Computed values

Compound & System & Method & Result \\
\hline
gaseous LaCp⁻ & doublet, anion of: (cyclopentadienyl)lanthanum & ωB97X-D3(BJ) & La partial atomic charge (Hirshfeld) -0.48 e; total Hirshfeld charge of the cyclopentadienyl group -0.52 e; Hirshfeld spin density on La 0.81; integrated spin density on the cyclopentadienyl moiety (Hirshfeld partitioning) 0.19 \\
gaseous La(NH2)2⁻ & singlet, anion of: diamidolanthanum & ωB97X-D3(BJ) & La partial atomic charge (Hirshfeld) -0.24 e; Hirshfeld charge on each NH2 ligand -0.38 e \\
gaseous La(iPrCp)2⁺ & singlet, rearranged, cation of: bis(isopropylcyclopentadienyl)lanthanum & ωB97X-D3(BJ) & La partial atomic charge (Hirshfeld) 0.74 e \\
gaseous LaH(NHMe)2⁻ & doublet, anion of: hydridobis(methylamido)lanthanum & ωB97X-D3(BJ) & La partial atomic charge (Hirshfeld) 0.09 e; Hirshfeld charge of the lone H atom attached to the central La atom -0.33 e; Hirshfeld charge on each methylamido ligand -0.38 e; Hirshfeld spin density on La 0.93; spin population (Hirshfeld) of the terminal hydrogen attached to the central lanthanum 0.01; Hirshfeld spin population on each methylamido ligand 0.03 \\
gaseous LaMe2(OH)⁻ & doublet, anion of: hydroxodimethyllanthanum & ωB97X-D3(BJ) & La partial atomic charge (Hirshfeld) 0.24 e; net Hirshfeld charge of each methyl (CH3) ligand -0.43 e; Hirshfeld charge on the OH ligand -0.38 e; Hirshfeld spin density on La 0.93; Hirshfeld spin on each CH₃ ligand 0.03; Hirshfeld spin on the coordinated OH group 0.01 \\
gaseous LaBr2⁻ & singlet, anion of: lanthanum dibromide & ωB97X-D3(BJ) & La partial atomic charge (Hirshfeld) -0.17 e; Hirshfeld charge on each Br atom -0.42 e \\
gaseous LaMe & name: methyllanthanum & ωB97X-D3(BJ) & La partial atomic charge (Hirshfeld) 0.29 e; methyl ligand Hirshfeld charge q(Me) -0.29 e \\
gaseous LaCl2(OMe)⁺ & doublet, cation of: dichloro(methoxo)lanthanum & ωB97X-D3(BJ) & La partial atomic charge (Hirshfeld) 1.17 e; Hirshfeld charge on each Cl atom -0.23 e; Hirshfeld partial charge on the methoxido ligand 0.29 e; Hirshfeld spin density on La 0.01; unpaired spin population on each chlorine from Hirshfeld analysis 0.01; Hirshfeld spin population on the methoxo ligand 0.97 \\